DFT results

Crystal; Symmetry; Theory; Excess enthalpy over a mechanical mixture of Pmn21 MgCu2SiS4 and Pmn21 MgCu2SiTe4 [meV atom⁻¹]
MgCu2SiTe3S; Pc, monoclinic; DFT (PBEsol); 23.27
MgCu2SiTeS3; Pmn21; DFT (PBEsol); 37.82